Computed values

ordered Sr0.75Ca0.25O [Pm-3m] was studied in HSE06, where its density equals 4.656 g/cm3, its mean nearest-neighbour (NN) spacing equals 2.539 angstrom, its cell parameter a equals 5.077 angstrom and its mean distance d_avg of the 6 nearest atoms from the Ca site equals 2.539 angstrom.
ScFeCr2O6 [R3] was studied in PBEsol (remark: not the ground state), where its net magnetic moment μ equals 1.03 Bohr magnetons per atom.
Within r2SCAN+rVV10, LiZrCoPb [P4_222] is found to have a DOS near E_F (about ±0.4 eV) of 0.397 states/eV per atom, a spin polarization near the Fermi level of -8.58 %, a largest atomic spin magnetic moment of 1.303 Bohr magnetons and a configurational energy (F-43m ordering taken as zero) of 135.7 meV per atom.
Within r2SCAN-L, TiCu2Al [P6_3/mmc] ((0001) biaxial strain, ε = +1.5%) is found to have a DOS near E_F (about ±0.2 eV) of 0.439 states/eV per atom, an E_strain of 4.432 meV per atom and a mean in-plane stress (negative in compression) of 4.466 GPa.
VZn3 [P6_3/mmc] (in the unit cell of VAu3) was studied in r2SCAN, where its mean nearest-neighbour (NN) spacing equals 2.870 angstrom and its mean distance d_avg of the 12 nearest atoms from the Zn site equals 2.891 angstrom.
CrPt5 [Pm] was studied in PBEsol, where its mean distance d_avg of the 12 nearest atoms from the Pt site equals 2.756 angstrom.
Pb2CaNSb [P4/mmm] was studied in r2SCAN, where its cell parameter a equals 5.098 angstrom, its c-axis lattice parameter equals 4.773 angstrom, its density equals 7.901 g/cm3 and its mean nearest-neighbour (NN) spacing equals 2.673 angstrom.
Na2ZrSO6 [R-3] was studied in PBEsol, where its softest optical mode frequency at q = 0 (negative if unstable) equals 44.77 cm^-1, its one-third of the trace of the high-frequency dielectric tensor equals 4.292, its polarization-averaged long-wavelength refractive index equals 2.072 and its optical anisotropy Δn (n_e − n_o) equals 0.001.
ordered In0.4Ga0.6P [Cm] (-1.2% [010] uniaxial strain) was studied in r2SCAN, where its electron band mass equals 0.11 m_0.
Within HSE06+D3(BJ), C12H12N2Te2 [P-1] (+2.4% [001] uniaxial strain) is found to have a calculated energy gap of 2.11 eV.
V2MoTe6 [C2/m] (+1.5% [100] uniaxial strain) was studied in HSE06+D3(BJ), where its DOS near E_F (about ±0.2 eV) equals 0.232 states/eV per atom.
cubic ScB12 was studied in BEEF-vdW, where its DOS near E_F (about ±0.4 eV) equals 0.082 states/eV per atom.
ordered InBr1.5I1.5 [P-6] (external pressure of 3 GPa) was studied in HSE06+D3(BJ), where its calculated minimum direct band gap equals 2.405 eV.
Within PET-OMat-S+D3(BJ) (machine-learned potential), baddeleyite-type ScOF ((001) biaxial strain, ε = +1%) is found to have an E_strain of 2.018 meV per atom and a mean in-plane stress (negative in compression) of 2.739 GPa.
Hf3IrPdIn3 [P-6] ((11-20) biaxial strain, ε = +1%) was studied in PBEsol, where its calculated energy gap equals 0.00 eV.
Within PBEsol+DMFT, L12 NbRu3 (-2.4% [110] uniaxial strain) is found to have a largest lasting magnetic moment of any d shell in the paramagnetic regime of 0.155 Bohr magnetons, a highest instantaneous on-site magnetic moment of the d electrons of 1.703 Bohr magnetons and a m*/m_band of 1.206.